First-principles data

compound	case	method	remark	result
amorphous In-Ga-Zn-O (In:Ga:Zn = 2:1:2)	Zn atom (bonded to 4 O at 1.91 to 2.06 Å), defect-free, melt-quenched sample 7	DFT (r2SCAN)	such values missed their lab check; a learned potential made the glass	⁶⁷Zn quadrupole coupling constant (C_Q) 16.7 MHz; quadrupole asymmetry parameter η 0.72
a-GaZnO (Ga:Zn = 1:1)	Zn atom (bonded to 4 O; 2.64 Å from the defect) at an O vacancy with one H 2.2 Å away (charge -1; as H on metal; the missing O was bonded to 2 Ga and 2 Zn; the metals nearest to the vacant site are Ga at 1.4 Å, Ga at 1.6 Å, Zn at 2.1 Å, Zn at 2.6 Å and Zn at 2.7 Å)	HSE06 on r2SCAN geometries	such values missed their lab check; a learned potential made the glass; metals trap two of the electrons	⁶⁷Zn quadrupole coupling constant (C_Q) 36.8 MHz
a-GaZnO (Ga:Zn = 1:5)	Zn atom (bonded to 4 O at 1.90 to 2.20 Å), defect-free, melt-quenched sample 7	DFT (r2SCAN)	such values missed their lab check; a learned potential made the glass	⁶⁷Zn quadrupole coupling constant (C_Q) -33.1 MHz; quadrupole asymmetry parameter η 0.51
a-GaZnO (Ga:Zn = 1:2)	Zn atom (neighbours O at 1.96, 1.97, 2.02 and 2.06 Å; nearest metal Zn at 2.86 Å; 3.05 Å from the defect) at interstitial H (charge +1; as a hydroxyl; nearest metals Zn at 2.3 Å, Zn at 2.4 Å, Ga at 2.6 Å, Zn at 2.7 Å and Zn at 3.1 Å)	HSE06 on r2SCAN geometries	such values missed their lab check; a learned potential made the glass; includes a lasting rearrangement of the glass	⁶⁷Zn quadrupole coupling constant (C_Q) -16.4 MHz; quadrupole asymmetry parameter η 0.62